formula & space group & system & functional & remark & result \\
\hline
Mo60Si15N25 in the amorphous state & - & melt-quenched & DFT (PBEsol) & a learned potential made the glass & typical distance from Si to the nearest Si 2.63 Å; typical distance from Si to the nearest N 2.99 Å; typical distance from Si to the nearest Mo 2.48 Å; typical distance from N to the nearest N 2.74 Å; typical distance from N to the nearest Mo 2.02 Å; typical distance from Mo to the nearest Mo 2.67 Å \\
cubic trimolybdenum silicide & Pm-3n & randomly distributed Mo_Si substitutional defects, 12.0 per 100 lattice sites, or 48% of the Si sites & DFT (PBEsol) & - & typical distance from Si to the nearest Si 4.23 Å; typical distance from Si to the nearest Mo 2.71 Å; typical distance from Mo to the nearest Mo 2.45 Å \\
IrSi & Pnma & randomly placed Ir atoms on Si sites, 12.0 per 100 lattice sites, or 24% of the Si sites & DFT (PBEsol) & many defects may have changed form on relaxing; a cell changed shape, which a film might not allow & typical distance from Si to the nearest Si 2.73 Å; typical distance from Si to the nearest Ir 2.38 Å; typical distance from Ir to the nearest Ir 2.60 Å \\
Rh2Si in the amorphous state & - & melt-quenched & DFT (PBEsol) & a learned potential made the glass & typical distance from Si to the nearest Si 2.95 Å; typical distance from Si to the nearest Rh 2.33 Å; typical distance from Rh to the nearest Rh 2.68 Å \\
cubic copper & Fm-3m & randomly distributed Si_Cu substitutional defects, 12.0 per 100 lattice sites & DFT (PBEsol) & - & typical distance from Si to the nearest Si 2.72 Å; typical distance from Si to the nearest Cu 2.46 Å; typical distance from Cu to the nearest Cu 2.50 Å \\
W48Si12N40 in the amorphous state & - & melt-quenched & DFT (PBEsol) & a learned potential made the glass & typical distance from Si to the nearest Si 2.85 Å; typical distance from Si to the nearest N 1.80 Å; typical distance from Si to the nearest W 2.52 Å; typical distance from N to the nearest N 2.64 Å; typical distance from N to the nearest W 2.00 Å; typical distance from W to the nearest W 2.68 Å \\
ScSi & Cmcm & randomly placed Si vacancies, 6.2 per 100 lattice sites, or 12% of the Si sites & DFT (PBEsol) & - & typical distance from Si to the nearest Si 2.42 Å; typical distance from Si to the nearest Sc 2.72 Å; typical distance from Sc to the nearest Sc 3.28 Å \\
Ti & P63/mmc & randomly placed Si atoms on Ti sites, 12.0 per 100 lattice sites & DFT (PBEsol) & - & typical distance from Si to the nearest Si 2.99 Å; typical distance from Si to the nearest Ti 2.66 Å; typical distance from Ti to the nearest Ti 2.73 Å \\
cubic cobalt monosilicide & P213 & random vacancies on the Si sublattice, 12.0 per 100 lattice sites, or 24% of the Si sites, begun with parallel moments & DFT (PBEsol) & - & typical distance from Si to the nearest Si 2.63 Å; typical distance from Si to the nearest Co 2.24 Å; typical distance from Co to the nearest Co 2.59 Å \\
TiSi & Pnma & randomly placed Si vacancies, 6.2 per 100 lattice sites, or 12% of the Si sites & DFT (PBEsol) & - & typical distance from Si to the nearest Si 2.37 Å; typical distance from Si to the nearest Ti 2.53 Å; typical distance from Ti to the nearest Ti 3.12 Å \\
Ti5Si3 & P63/mcm & randomly placed Si vacancies, 6.2 per 100 lattice sites, or 17% of the Si sites & DFT (PBEsol) & - & typical distance from Si to the nearest Si 2.93 Å; typical distance from Si to the nearest Ti 2.52 Å; typical distance from Ti to the nearest Ti 2.93 Å \\
TaC & Fm-3m & randomly placed Si atoms on Ta sites, 5.8 per 100 lattice sites, or 12% of the Ta sites & DFT (PBEsol) & - & typical distance from Si to the nearest Si 2.99 Å; typical distance from Si to the nearest Ta 3.09 Å; typical distance from Si to the nearest C 2.04 Å; typical distance from Ta to the nearest Ta 3.09 Å; typical distance from Ta to the nearest C 2.19 Å; typical distance from C to the nearest C 3.00 Å \\
hexagonal tantalum nitride & P-6m2 & randomly distributed Si_Ta substitutional defects, 5.9 per 100 lattice sites, or 12% of the Ta sites & DFT (PBEsol) & - & typical distance from Si to the nearest Si 3.07 Å; typical distance from Si to the nearest Ta 2.62 Å; typical distance from Si to the nearest N 1.89 Å; typical distance from Ta to the nearest Ta 2.86 Å; typical distance from Ta to the nearest N 2.16 Å; typical distance from N to the nearest N 2.81 Å \\
CaSi & Cmcm & randomly placed Si vacancies, 6.2 per 100 lattice sites, or 12% of the Si sites & DFT (PBEsol) & - & typical distance from Si to the nearest Si 2.42 Å; typical distance from Si to the nearest Ca 3.02 Å; typical distance from Ca to the nearest Ca 3.54 Å \\
orthorhombic nickel monosilicide & Pnma & random vacancies on the Si sublattice, 6.2 per 100 lattice sites, or 12% of the Si sites & DFT (PBEsol) & many defects may have changed form on relaxing; a cell changed shape, which a film might not allow & typical distance from Si to the nearest Si 2.56 Å; typical distance from Si to the nearest Ni 2.25 Å; typical distance from Ni to the nearest Ni 2.61 Å \\
PtSi & Pnma & randomly placed Si vacancies, 3.0 per 100 lattice sites, or 6% of the Si sites & DFT (PBEsol) & the perfect host distorts too & typical distance from Si to the nearest Si 2.83 Å; typical distance from Si to the nearest Pt 2.41 Å; typical distance from Pt to the nearest Pt 2.83 Å \\
Ni3Si & Pm-3m & randomly placed Ni vacancies, 5.8 per 100 lattice sites, or 8% of the Ni sites & DFT (PBEsol) & - & typical distance from Si to the nearest Si 3.39 Å; typical distance from Si to the nearest Ni 2.38 Å; typical distance from Ni to the nearest Ni 2.41 Å \\
tetragonal diplatinum silicide & I4/mmm & antisite mixing between the sublattices, long-range order parameter 0.75, where 1 is ordered and 0 random & DFT (PBEsol) & even the perfect host changes shape in PBEsol, so it may not keep this structure; the lattice partly rebuilt itself on relaxing; a cell changed shape, which a film might not allow & typical distance from Si to the nearest Si 2.95 Å; typical distance from Si to the nearest Pt 2.37 Å; typical distance from Pt to the nearest Pt 2.72 Å \\
cubic titanium nitride & Fm-3m & randomly distributed Si_Ti substitutional defects, 5.8 per 100 lattice sites, or 12% of the Ti sites & DFT (PBEsol) & - & typical distance from Si to the nearest Si 2.91 Å; typical distance from Si to the nearest Ti 2.95 Å; typical distance from Si to the nearest N 1.89 Å; typical distance from Ti to the nearest Ti 2.90 Å; typical distance from Ti to the nearest N 2.07 Å; typical distance from N to the nearest N 2.80 Å \\